## MgO, interstitial H (H$_{i}$) diffusion, path: the lowest for long-range travel, charge +1
DFT (r2SCAN) results
remark: a rival form or path lies close; not checked against measurements
lowest principal component of the activation elastic dipole tensor, transition state minus the orientation average of the ground state (positive if the crystal expands): -6.4 eV
intermediate principal value of the saddle-point elastic dipole tensor relative to the orientation-averaged ground state (positive = expansive): -2.4 eV
maximum eigenvalue of the elastic dipole difference P$_{saddle}$ − ⟨P$_{gs}$⟩, with ⟨ ⟩ the average over orientations (positive = expansive): 7.4 eV

## cubic Al (Fm-3m), (111) cleavage with Si replacing Al atoms at the fracture plane, Γ_Si = 3.63 nm⁻² (1 per 4 primitive 2D cells), cell charge q = 0, cleaved between atomic planes spaced by 2.30 Å
RPBE on rescaled r²SCAN geometries results
remark: the same calculation in r2SCAN missed its lab check
E$_{seg}$ per Si atom (bulk → relaxed cleavage surface, negative values weaken cohesion): -0.10 eV
relative change in relaxed W$_{sep}$ vs. the pure crystal: -3.9 %

## Sr-Sn co-doped wurtzite GaN with 4.17% Sr and 4.17% Sn on the cation sites, zero stress, one Ga$_{44}$Sr$_2$Sn$_2$N$_{48}$ special quasirandom structure (SQS)
DFT (PBEsol) results
remark: not checked against measurements
kt2 (electromechanical coupling): 1.8 %

## non-crystalline SiO$_2$ with 4.1 surface OH groups per square nanometer, reaction [C2H3O2]* + TiCl4 → Cl* + [C2H3O2]TiCl3 at a full inhibitor layer of acetic acid (bound by AcOH + OH* → C2H3O2* + H2O; 3.4 per nm²), less one molecule per cell,, A = 1.45 nm², P = 10 Pa
transition-state theory on optB88-vdW//r²SCAN+rVV10 results
remark: not checked against measurements; an unconfirmed saddle; one patch of a glass that a learned potential made; the slab has a lower form; with estimated vibrations
log10 of the surface reaction rate constant relative to the adsorbed state, k in s⁻¹, T = 250 °C: -0.2

## monoclinic ordered Hf$_{0.5}$Zr$_{0.5}$O$_2$ (Pc), C$_{O}$–N$_{O}$ complex, polar orthorhombic phase, Hf and Zr in alternate (001) planes, charge +3, on the O site with 2 Hf at 2.04 to 2.13 Å and 1 Zr at 2.17 Å and the O site with 2 Hf at 2.13 to 2.25 Å and 2 Zr at 2.13 to 2.26 Å, atom: C with 1 N at 1.31 Å, 1 O at 1.38 Å, 2 Hf at 2.32 to 2.57 Å and 1 Zr at 2.50 Å, part of the defect
DFT (r2SCAN) results
ground-state partial charge on carbon from Bader analysis: 0.80 e

## low-density amorphous InGaZnO$_4$ (5.53 g/cm³), O atom (bonded to 1 Ga and 2 Zn; to 2 Ga and 1 Zn without the defect; 1.65 Å from the defect) at an O vacancy (charge +2; the missing O was bonded to 1 In, 1 Ga and 1 Zn; nearest metals Ga at 1.8 Å, Zn at 1.8 Å, In at 2.2 Å, Zn at 2.8 Å and Zn at 3.3 Å)
LAK on r²SCAN geometries results
remark: such values missed their lab check; a learned potential made the glass
NQCC C_Q for ¹⁷O: 5.38 MHz

## CHCCH(ads) → CHC(ads) + CH(ads) on mixed-terminated (Ni/Si) NiSi(111)
optB88-vdW//rev-vdW-DF2 results
remark: not checked against measurements
reaction energy with each species adsorbed separately: 0.69 eV

## clean (110) facet of Mo, reaction [C5H7O2]* + Ru(EtCp)2 → EtCp* + [C5H7O2]Ru(EtCp)* (Ru(EtCp)2 = bis(ethylcyclopentadienyl)ruthenium) at a full inhibitor layer of acetylacetone (enol) (bound by Hacac → C5H7O2* + ½ H2; 3.3 per nm²), A = 1.54 nm², P = 10 Pa
transition-state theory on rev-vdW-DF2//r²SCAN+rVV10 results
remark: not checked against measurements; from a constrained structure, not a true saddle; the final products' energy is unknown; with estimated vibrations
log10 of the net rate per site in s⁻¹ at 150 °C, ignoring competing reactions: -58.4
log10 of the net rate per site in s⁻¹ at 250 °C, ignoring competing reactions: -47.5
log10 of the net rate per site in s⁻¹ at 350 °C, ignoring competing reactions: -40.1

## wurtzite GaN (P63mc), Al on Ga's site next to interstitial F, charge +1, Cs symmetry, atom: the defect's Al, with 1 F and 3 N as neighbours
DFT (r2SCAN) results
Einstein frequency along the stiffest axis (all other atoms fixed): 515 cm-1
Einstein wavenumber along the intermediate principal axis (all other atoms fixed): 504 cm-1
Einstein wavenumber along the softest principal axis (all other atoms fixed): 371 cm-1

## Ru growth on Ru(0001) by thermal ALD with alternating pulses of Ru(acac)3 and N$_2$O, doses: 10 Pa for 2 s then 100 Pa for 10 s, with 5 s purges, acac: acetylacetonate
a mean-field microkinetic model on optB88-vdW//rev-vdW-DF2 (worse than guessing on published processes) results
remark: this model missed its lab check; the model has no sink for the precursor's carbon, so any that stays limits growth
low-temperature edge of the ALD window for temperatures scanned from 50 to 400 °C: 300 °C

## amorphous In-Ga-Zn oxide (In:Ga:Zn = 2:1:1), In atom (bonded to 5 O; 3.50 Å from the defect) at an O vacancy holding one H (charge +1; as H on metal; the missing O was bonded to 2 In and 2 Zn; nearest metals Zn at 2.0 Å, In at 2.2 Å, In at 2.2 Å, Zn at 2.5 Å and Zn at 3.5 Å)
HSE06 on r²SCAN geometries results
remark: such values missed their lab check, which had only other elements; a learned potential made the glass
¹¹⁵In quadrupolar coupling constant C_Q: -169 MHz

## a free-standing (101) film of 6 cation layers cut from polar orthorhombic (Pca21) HfO2, polar axis c, 1×2 cell, with 1 × (O²⁻ added on the positive face and O²⁻ taken off on the negative face) per 73 Å² cell
r²SCAN+rVV10 results
remark: not checked against measurements; the k-mesh can miss a band edge
electron affinity E$_{vac}$ − E$_C$ (bulk E$_C$, surface with positive bound polarization charge): 2.10 eV
E$_{ea}$ relative to the bulk conduction-band edge (negatively polarised face): 1.83 eV

## non-polar orthorhombic (Pbcn) HfO2 with Zr on 25% of the cation sites, with the dopants filling adjacent cation planes in turn, normal to the polar phase's c axis, no applied stress or strain, modeled with a Hf$_{24}$Zr$_8$O$_{64}$ cell
DFT (r2SCAN) results
shortest lattice parameter of the pseudocubic cell: 4.925 Å
intermediate pseudocubic lattice constant: 5.226 Å
longest edge of the pseudocubic cell: 5.737 Å

## isolated neutral Cr–Hf diatomic system, lowest state found, head-on (180° c.m. scattering), c.m. energies
scalar-relativistic PBE0 results
remark: not checked against measurements
distance of closest approach at 300 eV: 0.831 Å
distance of closest approach at 1000 eV: 0.623 Å
distance of closest approach at 3000 eV: 0.4496 Å

## monoclinic (P21/c) Hf0.5Zr0.5O2 with Ho on 6.25% of the cation sites and compensating vacancies on 1.56% of the O sites, stress-free, one quasi-random Hf15Zr15Ho2O63 cell
DFT-LDA results
remark: not checked against measurements; 4f levels left out
computed electronic band gap (counting any defect levels): 3.6 eV

## gaseous c-C4H3F5⁺, doublet, cation of: 1,1,2,2,3-pentafluorocyclobutane
ωB97X-D3(BJ) results
lowest Hirshfeld spin population on a single F atom: 0.01
max. Hirshfeld spin on any one F atom: 0.08
lowest Hirshfeld spin population on one C atom that bears no H: 0.25
highest Hirshfeld spin population on one C atom that bears no H: 0.27
unpaired spin population on the CH$_2$ group from Hirshfeld analysis: 0.07
unpaired spin population on the CH group from Hirshfeld analysis: 0.08

## hexagonal SiC (P6$_3$mc), Te occupying the Si lattice site at a (4,4)-type quadruple Shockley fault lying in the (0001) plane, 4H polytype, Zhdanov stacking sequence running towards the silicon face, in the 0 charge state
PBEsol on rescaled r²SCAN geometries (VASP) results
remark: not checked against measurements
ΔE$_{seg}$ = E(site nearest fault plane) − E(bulk hexagonal site): -0.176 eV
E$_{seg}$ (lowest-energy site near the SF vs. bulk h site, negative = bound): -0.340 eV

## amorphous AlF$_3$, reaction Al* + 3 F* + 3 HI(g) → Al vacancy + AlI3(g) + 3 HF(g) at a top Al atom (originally bonded to 5 F), 1.39 nm² supercell
ωB97M-V//r²SCAN+rVV10 results
remark: r2SCAN+rVV10 missed its lab check on which materials etch; one site of one small amorphous model
overall reaction energy per atom removed: 5.17 eV

## aqueous conversion of [Cu(NH3)(OH)(H2O)3]⁺ (square pyramidal, doublet) to [Cu(NH3)(OH)(H2O)4]⁺ (octahedral, doublet), stoichiometry completed with H₂O(l)
r²SCAN-D4/SMD//B3LYP-D4 with no outer waters results
remark: not checked against measurements
ΔG° at 25 °C: 8.3 kJ mol⁻¹

## amorphous Ga-Zn oxide (Ga:Zn = 2:1), Ga atom (bonded to 4 O; 3.18 Å from the defect) at interstitial H (charge -1; as H on metal; nearest metals Ga at 1.6 Å, Zn at 1.8 Å, Ga at 2.9 Å, Ga at 3.2 Å and Zn at 3.2 Å)
HSE06 on r²SCAN geometries results
remark: such values missed their lab check; a learned potential made the glass; usually not the lowest form at this charge; includes a lasting rearrangement of the glass
nuclear quadrupole coupling constant C_Q of ⁷¹Ga: 15.9 MHz

## amorphous phase of In-Ga-Zn-O with 1:1:2 cation stoichiometry, O atom (bonded to 1 In, 1 Ga and 1 Zn; 2.83 Å from the defect) at interstitial H (charge -1; as a hydroxyl; nearest metals Ga at 2.5 Å, Zn at 2.8 Å, In at 2.9 Å, Ga at 3.0 Å and Zn at 3.3 Å)
HSE06 on r²SCAN geometries results
remark: such values missed their lab check; a learned potential made the glass; metals trap two of the electrons, and in HSE06 such forms are almost never as stable as charge +1; includes a lasting rearrangement of the glass
NQCC C_Q for ¹⁷O: 5.19 MHz

## Hf2Zn (I4/mmm), r2SCAN structure
LAK + Boltzmann transport with a constant mean free path results
remark: the same calculation in r2SCAN missed its lab check
n$_H$(295 K) from the magnitude of the mean Hall coefficient: 2.98 ×10²² cm⁻³
μ$_{Hall}$/ℓ (T = 295 K, MFP ℓ in nm): 1.60 cm²/Vs

## ferroelectric o-phase (Pca21) Hf$_{0.5}$Zr$_{0.5}$O$_2$ (001) layer between two grounded V (110) contacts, 8 cation planes thick, ordered alloy, bcc V strained to fit the film, abrupt single-domain model, polarization counted from cubic fluorite, at the interface that the polarization points toward
r²SCAN+rVV10 results
remark: not checked against measurements; the film reconstructed here
areal density of Hf(film)–V(electrode) contacts: 15.1 per nm²
shortest distance from a film hafnium atom to an electrode vanadium atom: 2.72 Å
average Hf(film)–V(electrode) bond length: 3.23 Å

## α-Al2O3 (R-3c), Cl on O's site next to a vacancy of Al, charge -2, atom: O with 3 Al at 1.76 to 1.83 Å, 2.1 Å from the defect
r²SCAN ΔSCF results
remark: such values missed their lab check
O 1s XPS chemical shift relative to the defect-free host: -2.16 eV
initial-state component of the oxygen 1s XPS chemical shift, referenced to the defect-free host: -2.29 eV
core-hole screening component of the oxygen 1s XPS chemical shift vs. the defect-free crystal: 0.13 eV